1. copper nickel zinc telluride Cu2NiZnTe4 (space group I-42m), substitutional Cr on the Cu site, site fraction 1/8: DFT-PBEsol (remark: doubtful) M_tot per cell 2.748 μ_B